Q: What does DFT-r2SCAN give for As-doped HfSi₂(010)/Si(001) interface (As on Si site) (at a coverage of 0.42 × 10¹⁴ atoms cm⁻²) (remark: an idealized interface; this method failed its lab check)?
A: The n-type SBH modulation by the interfacial dopant, relative to the undoped contact is -0.02 eV.

Q: What does r2SCAN with hybrid band edges give for the amorphous Si₀.₈Nd₀.₂O₁.₉/4H-SiC insulator-semiconductor interface (remark: a learned potential made the glass; this method failed a lab check: barrier for electrons; 4f levels left out)?
A: The conduction-band offset ΔEc (insulator minus the semiconductor) is 2.437 eV.

Q: What does HSE06 with spin–orbit coupling give for the Hg₀.₃₁₂₅Mg₀.₆₈₇₅S–Hg₀.₁₂₅Mg₀.₈₇₅S heterointerface, strained to GaAs (110)?
A: The conduction band offset (second layer relative to the first layer) is 0.451 eV, the valence band offset (first layer relative to the second layer) is 0.381 eV, the theoretical Eg(first layer) is 2.590 eV and the theoretical Eg(second layer) is 3.422 eV.

Q: What does r2SCAN+rVV10 give for hexagonal magnesium telluride (112̄0)/matlockite-type calcium hydride bromide (001)?
A: The interface separation energy is 0.17 J/m^2, the shortest interatomic distance across the interface is 3.90 angstrom and the interface dipole is 0.07 eV.

Q: What does r2SCAN with HSE06 band edges give for crystalline Ti3Ir on amorphous HfO2 with 2 O/nm² between them (remark: a learned potential made the glass; doubtful)?
A: The Schottky barrier Φp is 4.302 eV.

Q: What does DFT-r2SCAN give for the LaZn–c-BN(001) interface?
A: The specific interface energy γi is 2.43 J/m^2.

Task: estimate the r2SCAN+rVV10 with HSE06 band edges result for a titanium nitride (100) contact to 1L molybdenum disulfide (remark: this method failed a lab check: a barrier's change between two contacts, against spectra).
Answer: Schottky barrier Φn 0.134 eV and Schottky barrier Φp 1.944 eV

Q: What does r2SCAN+rVV10 give for ζ-Fe2N-type ditungsten carbide (010)/hexagonal zinc oxide (101̄0)?
A: The shortest interatomic distance across the interface is 1.97 angstrom and the interface dipole is 0.25 eV.

Task: estimate the r2SCAN+rVV10 with HSE06 band edges result for Cmcm YSi(010) on F-43m BeS(110) (remark: this method failed a lab check: a barrier's change between two metals on one substrate).
Answer: Schottky barrier Φn 0.76 eV and Schottky barrier Φp 3.32 eV

Q: What does r2SCAN+rVV10 give for hexagonal cadmium selenide (101̄0)/monoclinic yttrium orthosilicate (101̄)?
A: The interface separation energy is 0.65 J/m^2, the shortest interatomic distance across the interface is 2.22 angstrom and the interface dipole is 0.42 eV.

Q: What does r2SCAN+rVV10 give for tantalum nitride (101̄0) [P6̄m2]/cubic zinc selenide (110)?
A: The shortest interatomic distance across the interface is 2.15 angstrom and the interface dipole is -0.25 eV.

Q: What does r2SCAN+rVV10 give for scheelite-type calcium tungstate (112) with a gold(111) overlayer (remark: this method failed a lab check: a work of adhesion's change between two substrates)?
A: The work of interfacial separation per unit area is 0.49 J/m^2, the adhesion energy Wad (capped at twice the metal's surface energy) is 0.49 J/m^2 and the Young–Dupré contact angle is 127 degrees.

Q: What does DFT-HSE06 give for a film of cubic gallium arsenide (110) on tetragonal InGaP₂(112) [zincblende (110)], fit 2 (remark: not checked against measurements)?
A: The valence band offset (film relative to the substrate) is 0.37 eV and the conduction band offset (film relative to the substrate) is -0.09 eV.
When the interface of Ga0.5In0.5P with GaAs is measured, the valence band offset is 262 meV (GaAs's edge is the higher, film, lattice-matched, from band gap difference of 483 meV minus measured conduction band offset, infrared intersubband absorption). When the interface of GaAs with Ga0.5In0.5P is measured, the conduction band offset is 80 meV (Ga0.5In0.5P's edge is the higher, composition x about 0.5, photoluminescence).

Task: estimate the a dielectric-dependent hybrid with spin–orbit coupling result for the lead hafnate–bismuth indate heterointerface, strained to BaSnO₃ (001).
Answer: valence band offset (first layer relative to the second layer) 0.065 eV, theoretical Eg(first layer) 3.327 eV and theoretical Eg(second layer) 3.381 eV

Task: estimate the r2SCAN+rVV10 result for P-4m2 AlInAs2(100) [zincblende (110)] on P-4m2 InGaP2(100) [zincblende (110)] (remark: not checked against measurements).
Answer: valence band offset (film relative to the substrate) 0.25 eV and conduction band offset (film relative to the substrate) 0.00 eV

Task: estimate the r2SCAN+rVV10 with HSE06 band edges result for a film of t-HfO₂(001) on orthorhombic Sr₃GeO(010).
Answer: valence band offset (film relative to the substrate) -5.63 eV and conduction band offset (film relative to the substrate) 0.02 eV

Task: estimate the r2SCAN+rVV10 result for tetragonal K₂HgO₂(001)/cubic titanium nickel tin (100).
Answer: interface separation energy 0.67 J/m^2, shortest interatomic distance across the interface 1.89 angstrom and interface dipole -3.20 eV

Q: What does r2SCAN+rVV10 give for I4/mmm In(101) on I-42d ZnSnAs2(101)?
A: The shortest interatomic distance across the interface is 2.69 angstrom and the interface dipole is -0.61 eV.

Task: estimate the r2SCAN with HSE06 band edges result for the indium bismuthide–zinc oxide (0001̄) interface (remark: this method failed its lab check).
Answer: Schottky barrier Φn 0.46 eV and Schottky barrier Φp 2.04 eV

Q: What does DFT-r2SCAN give for Be solute in Au at 800 K?
A: The Gibbs energy of GB segregation is -0.442 eV, the minimum segregation energy is -0.811 eV and the solute relaxation volume is -4.278 Å^3.

Task: estimate the r2SCAN+rVV10 result for Fm-3m ErSb(100) on Pnnm In4Se3(010) (remark: this method failed a lab check: work of separation).
Answer: interface separation energy 0.34 J/m^2

Q: What does r2SCAN+rVV10 give for alumina(011̄2) (corundum type) with a zinc(0001) overlayer (remark: this method failed a lab check: a work of adhesion's change between two substrates)?
A: The work of interfacial separation per unit area is 0.72 J/m^2, the adhesion energy Wad (capped at twice the metal's surface energy) is 0.72 J/m^2 and the Young–Dupré contact angle is 76 degrees.

Q: What does r2SCAN+rVV10 give for orthorhombic tin monosulfide (100)/rhombohedral thallium(I) oxide (0001)?
A: The interface separation energy is 0.37 J/m^2, the shortest interatomic distance across the interface is 3.55 angstrom and the interface dipole is 0.05 eV.

Q: What does r2SCAN+rVV10 give for trigonal tellurium(101̄0)/cubic potassium bromide (100)?
A: The interface separation energy is 0.21 J/m^2, the shortest interatomic distance across the interface is 3.43 angstrom and the interface dipole is 0.54 eV.